Calculated properties

chemisorbed O atom on cyclopentadienyl-modified Rh(211) (1.7 ligands/nm²), 1.78 nm² cell; rev-vdW-DF2 (remark: the search may have missed a lower arrangement of the layer); shortest O-Rh distance (adsorbate O, surface Rh) 1.88 Å